a Si dangling bond (backed by two Ge and one O) near the interface of HfO2/SiO2 on Si0.75Ge0.25(001) strained to Si, 0.4 Å into the Si0.75Ge0.25 from interface 4, the lower (001) face of Si0.75Ge0.25 against SiO2, total charge +1, reaction: Si-H + H on an anion → bare Si + H2 | HSE06 (remark: one path at one site in one model; the reactants have a lower arrangement; this method missed its lab check) | relative IS energy (reference: neutral dangling bond alone + H₂ gas + hole at E_v of Si₀.₇₅Ge₀.₂₅): -0.39 eV
near-interface Si dangling bond backed by three O, SiO₂ on Si₀.₇₅Ge₀.₂₅(110) strained to Si, 4.3 Å into the amorphous SiO2 from interface 2, total charge +1, reaction: Si-H + H on an anion → bare Si + H2 | HISS (remark: one path at one site in one model; the same calculation in HSE06 missed its lab check) | relative IS energy (reference: neutral dangling bond alone + H₂ gas + hole at E_v of Si₀.₇₅Ge₀.₂₅): -1.28 eV | relative TS energy (reference: neutral dangling bond alone + H₂ gas + hole at E_v of Si₀.₇₅Ge₀.₂₅): -0.22 eV | E_FS relative to isolated DB⁰ + H₂(g) + h⁺ at the Si₀.₇₅Ge₀.₂₅ VBM: -0.49 eV